At the RPBE//r2SCAN+rVV10 level, the reaction SiHCl3(g) + H* → SiHCl2* + HCl(g) (exchange with a surface group; the two bonds swap partners) at a surface Ge atom on H-covered Ge(001)-2×1 (2.56 nm² cell) (remark: not checked against measurements) shows an adsorption energy of the reactant before it reacts (negative values mean binding) of 0.41 eV, a reaction energy ΔE, separated reactants → separated products of 0.76 eV, a reaction energy from separated reactants to adsorbed products, before desorption of 1.06 eV and an E<sub>des</sub> of the gaseous product of -0.29 eV.

According to r2SCAN+rVV10//rev-vdW-DF2, CC(O)CHC(CF<sub>2</sub>)O* dissociating to CCCHC(CF<sub>2</sub>)O* + O* on Al/Cu-terminated θ-CuAl<sub>2</sub>(101) (remark: the same calculation in rev-vdW-DF2 missed its lab check) has an intrinsic activation energy of the surface step, from the adsorbed reactant of 1.10 eV.

According to RPBE//rev-vdW-DF2, Ir(CH<sub>2</sub>CHCH<sub>2</sub>)<sub>3</sub> on CH<sub>2</sub>CHCH<sub>2</sub>-precovered Ir(111) (3.1 CH<sub>2</sub>CHCH<sub>2</sub>/nm²) (supercell area of 1.61 nm²) (remark: the same calculation in rev-vdW-DF2 missed its lab check on clean surfaces) has a chemisorption or physisorption energy (negative if bound) of 1.82 eV and a coverage-induced change in adsorption energy from the clean surface (positive if weaker) of 1.65 eV.

According to r2SCAN on HSE06 geometries, the Ti<sub>Si</sub>-Si<sub>C</sub> complex in 4H-SiC (4H polytype, charge -1, spin 1/2, on the quasi-cubic site of C and the quasi-cubic site of Si, about Cs symmetry, nucleus: Ti with 4 C at 1.98 to 2.36 Å and 3 Si at 2.35 to 2.64 Å, part of the defect and with the most spin) (remark: transition-metal guests' couplings missed their lab check; a mean over unlike nuclei or directions; much of the isotropic part may be the PAW potential's error; the orbital term is left out, and may be large; in a test radical the isotropic part was over 25% off the all-electron value) has a ⁴⁷Ti isotropic hyperfine coupling constant of 6.99 MHz.

According to PBEsol on HSE06 geometries, Cr<sub>Hf</sub> in HfZrO<sub>4</sub> [#7] (polar orthorhombic phase, Hf and Zr in alternate (001) planes, charge -2, spin 2, about C1 symmetry, nucleus: Cr with 5 O at 2.05 to 2.28 Å, part of the defect and with the most spin) (remark: transition-metal guests' couplings missed their lab check; the orbital term is left out, and may be large) has an isotropic ⁵³Cr hyperfine coupling constant of 20.4 MHz and a b(⁵³Cr) (hyperfine convention A∥ = a<sub>iso</sub> + 2b) of -5.53 MHz.

According to ωB97X-D3(BJ), the reaction of TaBr<sub>5</sub> with Si<sub>2</sub>Cl<sub>6</sub> to form Ta(SiCl<sub>3</sub>)Br<sub>4</sub> and SiBrCl<sub>3</sub> in the gas phase has a first reactant's reacting Ta–Br bond length of 2.46 angstrom, a Mayer bond order of the first reactant's reacting tantalum–bromine bond of 1.15, a Hirshfeld atomic charge on tantalum in reactant 1 of 0.48 e, a r_Si–Si (reacting bond, reactant 2) of 2.31 angstrom, a MBO(Si–Si) for the reacting bond in the second reactant of 0.90 and a Si Hirshfeld charge (reaction site, second reactant) of 0.24 e.

According to r²SCAN, Be<sub>N</sub> in TaN [#187] has a QTAIM atomic charge q(Be) of 1.14 e, an atomic magnetic moment of beryllium of 0 μB, a relaxation volume ΔV<sub>rel</sub> of 5.8 Å^3, a shortest beryllium-tantalum distance of 2.26 angstrom and a shortest beryllium-nitrogen distance of 2.91 angstrom.

According to B3LYP-D4/C-PCM, INT2 for Mo–O bond cleavage in MoO<sub>2</sub>(OH)-OMoO<sub>2</sub>OH (MoO<sub>3</sub> cluster model) by aqueous H<sub>2</sub>PO<sub>4</sub>⁻ (3 further explicit waters, etchant at 1 mol/L, a path on which the metal first binds the new group; at this point: with the bond whole and a new group other than water on the metal) has a d(Mo–O) for the bond to the leaving group of 2.303 angstrom.

At the r2SCAN+rVV10 level, wurtzite AlN with Ca on 8.33% of the cation sites and Hf on 8.33% of the cation sites ((0001) film at -3% biaxial strain, one quasi-random Al40Ca4Hf4N48 cell, lowest unconstrained path found for polarization reversal in 48 formula units) shows a transition-state volume per cation of 21.94 Å^3, a lattice parameter ratio c/a of the transition-state structure of 1.690 and a computed E<sub>g</sub> (at the transition state) of 2.50 eV.

According to HISS, interstitial N near the interface of SiO2 on Si3N4 (1.3 Å into the amorphous Si3N4 from interface 1, bonded to 1 N + 1 Si at charge +1, bonded to 1 N + 2 Si at charge -1) (remark: one site in one model; the same calculation in HSE06 missed its lab check) has a U_eff = E(q+1) + E(q−1) − 2E(q) at q = 0 of 2.19 eV.

According to transition-state theory on ωB97M-V//r2SCAN+rVV10, the ligand transfer F* + AlH(CH3)2 → H* + AlF(CH3)2, which hands H to a top Hf atom (originally bonded to 6 F) on HfF4(100) (1.52 nm² cell) (remark: r2SCAN+rVV10 missed its lab check on barriers; a higher saddle may lie on the way; a lower path may exist; the products lie above the transition state) has a log10 of the first-order rate constant in s⁻¹ for reaction of the adsorbed reactant at 150 °C of 7.2, a log10 of the first-order rate constant in s⁻¹ for reaction of the adsorbed reactant at 250 °C of 8.2 and a log10 of the first-order rate constant in s⁻¹ for reaction of the adsorbed reactant at 350 °C of 8.9.

According to PBEsol, the V<sub>La</sub>-Ca<sub>La</sub> complex in A-La<sub>2</sub>O<sub>3</sub> (in the energetically most favorable arrangement on its migration route) (remark: the pair may not be bound; a rival form or path lies close; not checked against measurements) has a defect relaxation volume in charge state -4 at E<sub>F</sub> = E<sub>VBM</sub> of 8.3 Å^3 and a relaxation volume for q = -4, E<sub>F</sub> at the CBM of 6.9 Å^3.

According to LDA on r2SCAN+rVV10 geometries, a short-circuited WN(0001)/Hf<sub>0.5</sub>Zr<sub>0.5</sub>O<sub>2</sub>(001)/WN(0001) capacitor with a polar Pca2_1 film and N-terminated electrodes (8-cation-plane slab with ordered cations, WN in the NiAs structure epitaxially strained to the slab, atomically abrupt contacts, no domain walls, zero of polarization at cubic fluorite) (remark: the same calculation in r2SCAN+rVV10 missed its lab check; the electrode is strained by up to 7.2%; the relaxation didn't fully converge; an electrode reconstructed; includes any change in the interface's bonding) has an n-type SBH difference between polarization states (away from minus toward the electrode) of -1.78 eV.

At the r2SCAN+rVV10 on rev-vdW-DF2 geometries level, an ordered monolayer of the carboxylic acid C11H5F17O2 (R-COOH → RCOO* + H*, R = 1H,1H,2H,2H-perfluorodecyl, H* on a surface anion) on clean rutile TiO<sub>2</sub> (110) surface (2.09 × 10¹⁴ molecules/cm², 2 per cell) (remark: not checked against measurements; sensitive to the slab's thickness) shows a monolayer formation energy per molecule from the uncoated substrate and the vapor (negative values favorable) of -2.85 eV.

According to r2SCAN on HSE06 geometries, the H<sub>i</sub>-V<sub>Ge</sub> complex in alpha-quartz GeO<sub>2</sub> (charge 0, spin 1/2, about C1 symmetry, nucleus: Ge with 4 O at 1.73 to 1.78 Å, 1.78 Å from the atom with the most spin) (remark: the isotropic part lacks core polarization) has an isotropic hyperfine coupling A<sub>iso</sub> of the ⁷³Ge nucleus of 24.8 MHz and a ⁷³Ge dipolar hyperfine constant T (A∥ = a<sub>iso</sub> + 2T) of 0.51 MHz.

According to r²SCAN, an extra In atom in amorphous La2O3 (charge 0, mean over cells' lowest sites) (remark: not checked against measurements; a learned potential made the glass; the glass settled further in some cells; charge or spin leaves the guest in some cells) has an insertion energy relative to bulk In of 0.53 eV and a solution energy (atomic In reference) of -1.86 eV.

According to rev-vdW-DF2, the band of the in-plane vibration of H bonded to three Rh (the lower in wavenumber of 2 such; one mode per cell) at the reacting site before the step Cl* + H* → HCl (earlier: HCl dissociates at a bond to H) on adsorbate-free Rh(111) (1.0 nm² surface cell) (remark: not checked against measurements) has an out-of-plane IR intensity per cell of 0.0 km/mol.

At the r2SCAN+rVV10 level, a freestanding (010)-oriented HfO<sub>2</sub> thin film 4 cation layers thick, cut from the ferroelectric orthorhombic Pca2_1 phase (polarization along c, fluorine substituted for oxygen 2:1 on both surfaces, 2 O replaced per surface per 26 Å² cell) (remark: not checked against measurements; it may have no barrier to the lower form; only metastable) shows an out-of-plane cation–anion polar displacement magnitude δ<sub>⊥</sub> at the film center of 0.026 angstrom.

At the DD-r2SCAN level, Au<sub>Al</sub> in alpha-Al<sub>2</sub>O<sub>3</sub> (net magnetization 0 μB (q = +2), 1 μB (q = +1)) shows a total mass-weighted distortion ΔQ (+2/+1) of 1.58 amu^½ Å and a largest single-atom relaxation between charge states +2 and +1 of 0.17 angstrom.

According to HSE06 (partly with r2SCAN force constants) + T-matrix and Boltzmann transport, Sr<sub>In</sub> in ZnInGaO<sub>4</sub> [#160] (modeled as ordered, q = -1 defects at 1E20/cm³, no phonon scattering by electrons or holes) (remark: the same calculation in r2SCAN missed its lab check on dopants that give free carriers; the defect's scattering is probably a little low; the real, disordered material conducts heat much less well) has an average inverse relaxation time for phonon-defect scattering at 0.5 THz (force-constant change ΔK only) of 0.0053 ns⁻¹, an average inverse relaxation time for phonon-defect scattering at 1 THz (force-constant change ΔK only) of 0.082 ns⁻¹, an average inverse relaxation time for phonon-defect scattering at 1.5 THz (force-constant change ΔK only) of 0.68 ns⁻¹, an average inverse relaxation time for phonon-defect scattering at 2 THz (force-constant change ΔK only) of 44 ns⁻¹, an average inverse relaxation time for phonon-defect scattering at 3 THz (force-constant change ΔK only) of 28 ns⁻¹ and an average inverse relaxation time for phonon-defect scattering at 4 THz (force-constant change ΔK only) of 25 ns⁻¹.

According to r2SCAN+rVV10 + harmonic transition-state theory on rescaled r2SCAN geometries and vibrations, I diffusing interstitially in TaC [#225] (I_C at rest (C ejected), p(HI) = p(H<sub>2</sub>) = 1 bar, infinite dilution, compound formation suppressed) (remark: not checked against measurements; the small cell strains the interstitial, raising its energy; the small cell strains the saddle, raising its energy; a lower path may have been missed) has a log₁₀[Φ/(atoms m⁻¹ s⁻¹)] at 100 °C of -246.8, a log₁₀[Φ/(atoms m⁻¹ s⁻¹)] at 400 °C of -129.3 and a log₁₀[Φ/(atoms m⁻¹ s⁻¹)] at 800 °C of -74.7.

According to HSE06-D3(BJ)//r2SCAN+rVV10, the reaction Zn* + 2 F* + DME(g) → Zn vacancy + ZnF2(DME)(g) (DME = 1,2-dimethoxyethane) at a top Zn atom (originally bonded to 5 F) on ZnF2(110) (1.65 nm² cell) (remark: not checked against measurements) has an overall reaction energy per removed atom of 2.56 eV.

According to HSE06, Ir<sub>Mg</sub> in MgZn<sub>7</sub>Se<sub>8</sub> [#216] (ordered alloy) (remark: spin-orbit coupling matters here, and is left out; less sure for a partly filled d or f shell; a charge may not be stable; the host's gap may be too narrow) has a charge-state transition level (+2/+1) referenced to the VBM of 0.23 eV and a charge-state transition level (+2/+1) under the CBM of 2.27 eV.

At the optB88-vdW on rev-vdW-DF2 geometries level, an ordered monolayer of the amine C18H39N (R-NH2 → RNH2*, R = octadecyl) on clean (110) facet of NiAl (4.33 × 10¹⁴ molecules/cm², 1 per cell) (remark: this kind of calculation missed its lab check; such changes were mostly too negative; noisy by about 0.05 eV) shows a ΔΦ of -2.81 eV.